Calculated properties

Ni5Mo (P-62m) was studied in r2SCAN, where its plasma frequency equals 3.16 eV, its square root of the mean-square Fermi velocity equals 1.97 ×10⁵ m/s, its bulk resistivity × electron mean free path equals 10.6 ×10⁻¹⁶ Ω m², its ħω_p,min equals 3.06 eV, its Drude plasma energy (maximum over directions) equals 3.35 eV and its resistivity × MFP along the best axis equals 9.96 ×10⁻¹⁶ Ω m².

Within r2SCAN, Ba2CrN3 (Cmcm) is found to have a plasma frequency of 1.45 eV, a square root of the mean-square Fermi velocity of 2.17 ×10⁵ m/s, a bulk resistivity × electron mean free path of 56.9 ×10⁻¹⁶ Ω m², a ħω_p,min of 1.09 eV, a Drude plasma energy (maximum over directions) of 1.75 eV and a resistivity × MFP along the best axis of 46.9 ×10⁻¹⁶ Ω m².

Zn8Au2Zr (Immm) was studied in r2SCAN, where its plasma frequency equals 4.02 eV, its square root of the mean-square Fermi velocity equals 6.11 ×10⁵ m/s, its bulk resistivity × electron mean free path equals 20.8 ×10⁻¹⁶ Ω m², its ħω_p,min equals 2.99 eV, its Drude plasma energy (maximum over directions) equals 5.31 eV and its resistivity × MFP along the best axis equals 12.6 ×10⁻¹⁶ Ω m².

Within r2SCAN, IrFe14Cr (Cmmm) is found to have a plasma frequency of 4.25 eV, a square root of the mean-square Fermi velocity of 4.16 ×10⁵ m/s, a bulk resistivity × electron mean free path of 13.3 ×10⁻¹⁶ Ω m², a ħω_p,min of 4.13 eV, a Drude plasma energy (maximum over directions) of 4.47 eV and a resistivity × MFP along the best axis of 12.6 ×10⁻¹⁶ Ω m².

Sn2ScCuSe5 (Cmc21) was studied in r²SCAN+rVV10, where its plasma frequency equals 2.16 eV, its square root of the mean-square Fermi velocity equals 2.99 ×10⁵ m/s, its bulk resistivity × electron mean free path equals 34.1 ×10⁻¹⁶ Ω m², its ħω_p,min equals 1.16 eV, its Drude plasma energy (maximum over directions) equals 3.32 eV and its resistivity × MFP along the best axis equals 15.5 ×10⁻¹⁶ Ω m².

FeSc6Ge2 (P-62m) was studied in r2SCAN, where its plasma frequency equals 1.52 eV, its square root of the mean-square Fermi velocity equals 2.21 ×10⁵ m/s, its bulk resistivity × electron mean free path equals 51.7 ×10⁻¹⁶ Ω m², its ħω_p,min equals 1.09 eV, its Drude plasma energy (maximum over directions) equals 2.12 eV and its resistivity × MFP along the best axis equals 29.9 ×10⁻¹⁶ Ω m².

Within r2SCAN, In5MnHf (P4/mmm) is found to have a plasma frequency of 3.25 eV, a square root of the mean-square Fermi velocity of 5.02 ×10⁵ m/s, a bulk resistivity × electron mean free path of 25.4 ×10⁻¹⁶ Ω m², a ħω_p,min of 3.13 eV, a Drude plasma energy (maximum over directions) of 3.49 eV and a resistivity × MFP along the best axis of 23.0 ×10⁻¹⁶ Ω m².

Within r2SCAN, AgTi2Hf (P4/mmm) is found to have a plasma frequency of 2.20 eV, a square root of the mean-square Fermi velocity of 2.34 ×10⁵ m/s, a bulk resistivity × electron mean free path of 26.7 ×10⁻¹⁶ Ω m², a ħω_p,min of 2.19 eV, a Drude plasma energy (maximum over directions) of 2.20 eV and a resistivity × MFP along the best axis of 24.4 ×10⁻¹⁶ Ω m².

SnZnLa (P63/mmc) was studied in r2SCAN, where its plasma frequency equals 1.52 eV, its square root of the mean-square Fermi velocity equals 3.98 ×10⁵ m/s, its bulk resistivity × electron mean free path equals 88.2 ×10⁻¹⁶ Ω m², its ħω_p,min equals 1.16 eV, its Drude plasma energy (maximum over directions) equals 1.68 eV and its resistivity × MFP along the best axis equals 75.0 ×10⁻¹⁶ Ω m².

Within r2SCAN, Co3Sn4 (R-3m) is found to have a plasma frequency of 4.04 eV, a square root of the mean-square Fermi velocity of 5.41 ×10⁵ m/s, a bulk resistivity × electron mean free path of 17.4 ×10⁻¹⁶ Ω m², a ħω_p,min of 1.01 eV, a Drude plasma energy (maximum over directions) of 4.89 eV and a resistivity × MFP along the best axis of 11.9 ×10⁻¹⁶ Ω m².

Within r2SCAN, Y2CBi (R-3m) is found to have a plasma frequency of 4.14 eV, a square root of the mean-square Fermi velocity of 7.27 ×10⁵ m/s, a bulk resistivity × electron mean free path of 24.6 ×10⁻¹⁶ Ω m², a ħω_p,min of 1.20 eV, a Drude plasma energy (maximum over directions) of 5.00 eV and a resistivity × MFP along the best axis of 17.5 ×10⁻¹⁶ Ω m².

Mg2Pt5GaB2 (P4/mbm) was studied in r2SCAN, where its plasma frequency equals 4.73 eV, its square root of the mean-square Fermi velocity equals 6.12 ×10⁵ m/s, its bulk resistivity × electron mean free path equals 15.1 ×10⁻¹⁶ Ω m², its ħω_p,min equals 3.38 eV, its Drude plasma energy (maximum over directions) equals 6.66 eV and its resistivity × MFP along the best axis equals 8.48 ×10⁻¹⁶ Ω m².

Within r2SCAN, CdRh2Ti (P4/mmm) is found to have a plasma frequency of 2.29 eV, a square root of the mean-square Fermi velocity of 4.35 ×10⁵ m/s, a bulk resistivity × electron mean free path of 46.3 ×10⁻¹⁶ Ω m², a ħω_p,min of 1.41 eV, a Drude plasma energy (maximum over directions) of 2.62 eV and a resistivity × MFP along the best axis of 35.6 ×10⁻¹⁶ Ω m².

Within r2SCAN, Mn5Nb4Hf (P4/mmm) is found to have a plasma frequency of 4.51 eV, a square root of the mean-square Fermi velocity of 5.97 ×10⁵ m/s, a bulk resistivity × electron mean free path of 15.6 ×10⁻¹⁶ Ω m², a ħω_p,min of 4.02 eV, a Drude plasma energy (maximum over directions) of 4.74 eV and a resistivity × MFP along the best axis of 14.6 ×10⁻¹⁶ Ω m².

Within r2SCAN, GaAuCa (P-6m2) is found to have a plasma frequency of 5.76 eV, a square root of the mean-square Fermi velocity of 8.15 ×10⁵ m/s, a bulk resistivity × electron mean free path of 12.7 ×10⁻¹⁶ Ω m², a ħω_p,min of 5.74 eV, a Drude plasma energy (maximum over directions) of 5.79 eV and a resistivity × MFP along the best axis of 12.6 ×10⁻¹⁶ Ω m².

Within r²SCAN+rVV10, SrCa2ZnN (P4/mmm) is found to have a plasma frequency of 0.26 eV, a square root of the mean-square Fermi velocity of 1.35 ×10⁵ m/s, a ħω_p,min of 0.20 eV, a Drude plasma energy (maximum over directions) of 0.34 eV and a resistivity × MFP along the best axis of 661 ×10⁻¹⁶ Ω m².